Computed values

compound	space group	case	method	remark	result
ordered Sc0.25Ga0.25Al0.5N	P3m1	-1.5% axial strain in the [0001] direction	LDA	-	E(ε) − E(0) 1.982 meV atom⁻¹; uniaxial stress (tension positive) -3.528 GPa
Li2MgGeTe4	I-4	under biaxial strain of +1% in the (001) plane	LDA	-	E(ε) − E(0) 0.427 meV atom⁻¹; average of the two in-plane principal stresses (tension taken as positive) 0.221 GPa
CaIrO3-type MgGeO3	-	under biaxial strain of -0.5% in the (100) plane	rigid-ion Morse (force field)	-	E(ε) − E(0) 0.623 meV atom⁻¹; average of the two in-plane principal stresses (tension taken as positive) -2.131 GPa
low-pressure Mg3BN3	-	under biaxial strain of -1.5% in the (0001) plane	PBEsol	-	E(ε) − E(0) 4.135 meV atom⁻¹; average of the two in-plane principal stresses (tension taken as positive) -3.547 GPa
AlB2-type HfB2	-	+1% axial strain in the [1-100] direction	PET-OMAD-S (machine-learned potential)	-	E(ε) − E(0) 1.412 meV atom⁻¹; uniaxial stress (tension positive) 4.784 GPa
CdO	Fm-3m	under biaxial strain of -1.5% in the (110) plane	mBEEF	-	E(ε) − E(0) 4.126 meV atom⁻¹; average of the two in-plane principal stresses (tension taken as positive) -3.196 GPa
ordered Mg0.5Zn0.5S0.75Te0.25	R3m	under biaxial strain of +1.5% in the (0001) plane	SevenNet-l3i5 (machine-learned potential)	-	E(ε) − E(0) 2.939 meV atom⁻¹; average of the two in-plane principal stresses (tension taken as positive) 1.294 GPa
RbScGeCl6	P312	under biaxial strain of -1.5% in the (10-10) plane	GAM	-	E(ε) − E(0) 1.246 meV atom⁻¹; average of the two in-plane principal stresses (tension taken as positive) -0.266 GPa
KCuO	I4/mmm	+3% biaxial strain in the (001) plane	SOGGA	-	E(ε) − E(0) 7.363 meV atom⁻¹; average of the two in-plane principal stresses (tension taken as positive) 2.032 GPa
Sr2AsBr	R-3m	under biaxial strain of +2.4% in the (0001) plane	r2SCAN	-	E(ε) − E(0) 7.708 meV atom⁻¹; average of the two in-plane principal stresses (tension taken as positive) 1.508 GPa
MgZn2O3	I-4m2	(110) in-plane biaxial strain of -2.25%, no out-of-plane cell relaxation	rigid-ion Morse (force field)	-	E(ε) − E(0) 11.54 meV atom⁻¹; average of the two in-plane principal stresses (tension taken as positive) -7.350 GPa
Hg3ZnSe4	R3m	-1% biaxial strain in the (11-20) plane	PBEsol	-	E(ε) − E(0) 1.343 meV atom⁻¹; average of the two in-plane principal stresses (tension taken as positive) -0.803 GPa
ordered AgGaS1.5Te0.5	C2	(010) in-plane biaxial strain of +1.5%, no out-of-plane cell relaxation	PET-OMat-S (machine-learned potential)	-	E(ε) − E(0) 3.694 meV atom⁻¹; average of the two in-plane principal stresses (tension taken as positive) 1.571 GPa
wolframite-type GaTaO4	-	(001) in-plane biaxial strain of +2.4%, no out-of-plane cell relaxation	PBEsol	-	E(ε) − E(0) 17.50 meV atom⁻¹; average of the two in-plane principal stresses (tension taken as positive) 10.38 GPa
ordered In0.25Al0.75Sb0.5As0.5	Cm	(010) in-plane biaxial strain of +1.6%, no out-of-plane cell relaxation	r2SCAN	-	E(ε) − E(0) 6.140 meV atom⁻¹; average of the two in-plane principal stresses (tension taken as positive) 2.171 GPa
Ta3Pd2	I4/mmm	under biaxial strain of -1% in the (001) plane	PBEsol	doubtful	E(ε) − E(0) 3.079 meV atom⁻¹
BaIrNiCu	R3m	under biaxial strain of +1.6% in the (0001) plane	PET-OMat-S (machine-learned potential)	-	E(ε) − E(0) 8.318 meV atom⁻¹; average of the two in-plane principal stresses (tension taken as positive) 3.835 GPa
ordered Hf0.5Zr0.5O2	Cmmm	under biaxial strain of +1.5% in the (100) plane	r2SCAN	-	E(ε) − E(0) 9.448 meV atom⁻¹; average of the two in-plane principal stresses (tension taken as positive) 8.049 GPa
ordered AlP0.25As0.25Sb0.5	R3m	+3.6% [1-100]/[11-20] shear strain	r2SCAN	-	E(ε) − E(0) 4.277 meV atom⁻¹; shear stress τ 1.497 GPa
C11b Cr2Al	-	(110) in-plane biaxial strain of +1.6%, no out-of-plane cell relaxation	MACE-MPA-0 (machine-learned potential)	-	E(ε) − E(0) 7.529 meV atom⁻¹; average of the two in-plane principal stresses (tension taken as positive) 5.694 GPa
MgC2	P4_2/mnm	under biaxial strain of +0.8% in the (110) plane	r2SCAN	-	E(ε) − E(0) 0.982 meV atom⁻¹; average of the two in-plane principal stresses (tension taken as positive) 1.526 GPa
HfSc3Ta4Ga4	I4mm	-3% axial strain in the [100] direction	SevenNet-0 (machine-learned potential)	-	E(ε) − E(0) -0.973 meV atom⁻¹; uniaxial stress (tension positive) -0.150 GPa
ordered Mg0.25Cd0.5Hg0.25S	Pm	+1.2% axial strain in the [001] direction	MS-PBEl	-	E(ε) − E(0) 0.502 meV atom⁻¹; uniaxial stress (tension positive) 0.615 GPa
rhombohedral Al4C3	-	-0.5% axial strain in the [1-100] direction	PET-OMat-S (machine-learned potential)	-	E(ε) − E(0) 0.256 meV atom⁻¹; uniaxial stress (tension positive) -1.381 GPa